DFT results

Compound, Symmetry, Case, Theory, Remark, Result
RbMnO₂, "P1̄, #2", "neutral vacant O site (Va_O) (site 6 of 6), 24-atom host supercell", r2SCAN meta-GGA, "not the ground state; doubtful: a missing or small moment may come from starting with too little spin, or none", total magnetic moment per cell 24 μB; largest single-site spin moment (m_max) 3.551 μB
Mn4FeNi5, C2/m, "(100) surface, 11.5 Å film", DFT (PBEsol), -, average nearest-neighbor distance 2.402 Å; distance between the top and bottom atomic planes of the slab 10.42 Å; closest atom–atom distance 2.249 Å
zinc-blende HgSe, -, "Co substituting for Hg (Co_Hg), with 3.7% cobalt", WC, "doubtful: the moment doesn't fit the electron count, so bands are partly filled on this k-mesh", total magnetic moment per cell 2.793 μB; largest single-site spin moment (m_max) 2.298 μB
Nb₄W₂C₅, "C2, #5", "Se substituting for C (Se_C) (site 4 of 5), substitution level 1/15", r2SCAN+rVV10+SOC, -, N(E) within ~0.4 eV of EF 0.407 states/eV per atom
WMo₂S₆, "Cm, #8", "isolated sheet, 4-layer", r2SCAN+D3(BJ), -, hole eff. mass (directional harmonic avg.) 0.834 m₀
ScBiTe₃, "R3m, #160", "isolated sheet, 1L", r2SCAN+D3(BJ), -, calculated band gap 1.58 eV
Sc4InAl, P-6m2, "(11-20) surface, 4.9 Å film", HSE06 hybrid DFT, -, WF 3.56 eV
CaNi₂O₅, "Pmmn, #59", "Cu substituting for Ni (Cu_Ni), substitution level 1/8", r2SCAN+rVV10, doubtful: it includes the strain energy of another functional's geometry, substitutional energy 1.11 eV
Ta₂Mo₂S₃Se₅, "Cm, #8", -, r2SCAN+D3(BJ), -, cell volume per atom 20.4 Å3/atom
Ti₃Fe₄Ga, "P4/mmm, #123", "(110) slab, film thickness 4.1 Å", DFT (PBEsol), doubtful, N(E) within ~0.2 eV of EF 1.166 states/eV per atom; degree of spin polarisation around EF -48.30 %; largest single-site spin moment (m_max) 1.593 μB
Y2Mo2Ge2C, C2/m, "(100) surface, 4.6 Å film", HSE06 hybrid DFT, -, calculated band gap 0.00 eV
TaVFe4, F-43m, "neutral Ta vacancy, 24-atom cell, from the pure elements", r2SCAN meta-GGA, doubtful, defect formation energy 2.71 eV
Nb₂MoSe₄Te₂, "P3m1, #156", -, r2SCAN+rVV10, doubtful: it includes the strain energy of another functional's geometry, heat of formation -0.73 eV atom⁻¹
InGa₃Se₃S, "Pm, #6", "isolated sheet, 1L", rVV10, -, valence band maximum below the vacuum level 6.06 eV
Ag₂CdI₄, "I4̄2m, #121", -, HSE06 hybrid DFT, -, cell volume per atom 40.0 Å3/atom
Zr₂Zn₃Al₃, "Pmmm, #47", -, DFT (PBEsol), -, cell volume per atom 16.3 Å3/atom